Computed values

compound	space group	system	functional	remark	result
CrLa₃N₅(100) surface	I4/mcm	La-terminated, with 2 N beneath	DFT-r2SCAN	The ionisation energy lies outside the usual range, so it may be wrong	surface energy per unit area 1.1 J/m2
Zr₇Sr₂O₁₆	R-3	Zr self-interstitial (Zrᵢ), under the most favorable growth conditions for the defect	r2SCAN with HSE06 band edges	further charges may be stable	ΔHf (EF = E_VBM + Eg/2) 0.08 eV
antifluorite Li₂O(111) surface	-	Li-terminated, with O beneath, from the bulk band edges	DFT-r2SCAN	-	E_vac − E_CBM -1.6 eV
MgS	F-43m	Zn on Mg's site, in the growth that favours it most	r2SCAN with HSE06 band edges	-	E_f(q = 0, EF = E_VBM) 0.14 eV; E_f(q = -1, EF = E_VBM) 5.41 eV
AlMn(101) surface	Pmma	Al-terminated, with Mn and Al beneath	DFT-r2SCAN	-	workfunction 4.4 eV
Sc2Se2S	C2/m	interstitial S, in the growth that favours it most	r2SCAN with HSE06 band edges	further charges may be stable	E_f(q = 0, EF = E_VBM) 1.62 eV
ZnTe0.889Se0.111	F-43m	random alloy	r2SCAN+rVV10	-	alloy mixing energy E_mix 7.0 meV/atom; Ω (regular solution model) 0.143 eV per shared site; theoretical density 5.68 g/cc; relative volume of mixing ΔV_mix/V_Vegard -0.1 %
zinc-blende ZnTe	-	substitutional As impurity at the Te site (As_{Te}), under the most favorable growth conditions for the defect	r2SCAN+rVV10 with HSE06 band edges	-	ΔHf (EF = E_VBM + Eg/2) -0.16 eV
pyrite-type MgO₂	-	substitutional F impurity at the O site (F_{O})	DFT-HSE06	further charges may be stable	E(−/0) - E_VBM 2.64 eV; E_CBM - E(−/0) 3.71 eV
CaH₆S₄O₁₆(001) surface	P-1	HO-terminated, with O beneath	r2SCAN+rVV10	-	surface energy per unit area 0.1 J/m2
C₁₂H₂₂CaO₁₄(001) surface	C2	H-terminated, with O beneath	r2SCAN+rVV10	-	surface energy per unit area 0.2 J/m2
SrW0.75Mo0.25O4	I41/a	random alloy	DFT-r2SCAN	-	formation enthalpy -2.9 eV/atom
K₂OHBr	P2₁/m	antisite Br on the O sublattice (Br_{O})	r2SCAN with HSE06 band edges	-	E(0/+) - E_VBM 3.34 eV; E_CBM - E(0/+) 1.83 eV; E(−/0) - E_VBM 3.74 eV; E_CBM - E(−/0) 1.43 eV
Ba2TiSi2O8	P4bm	O vacancy, site 2a at 0 0 0.78	r2SCAN with HSE06 band edges	further charges may be stable	ZPL energy for hole capture by the +1 charge state 3.96 eV; reorganization energy for hole capture by the q = +1 defect 0.82 eV; average vibrational quantum for hole capture by a center of charge +1 91 meV; Huang–Rhys factor S (lower bound, hole capture, q = +1) 9.1; classical activation barrier to radiationless hole capture at a centre of charge +1 3.00 eV; photoluminescence peak energy for radiative recombination of a valence-band hole with the defect in charge state +1 3.14 eV
wurtsalt ZrZnN₂	-	substitutional Co impurity at the Zr site (Co_{Zr})	r2SCAN with HSE06 band edges	-	E(−/0) - E_VBM 0.73 eV; E_CBM - E(−/0) 2.48 eV; E(2−/−) - E_VBM 1.31 eV; E_CBM - E(2−/−) 1.90 eV; E(3−/2−) - E_VBM 2.80 eV; E_CBM - E(3−/2−) 0.41 eV
SrLiBO₃(100) surface	P2₁/c	O-terminated, with Li beneath, from the bulk band edges	DFT-r2SCAN	-	ionization potential (IP) 5.9 eV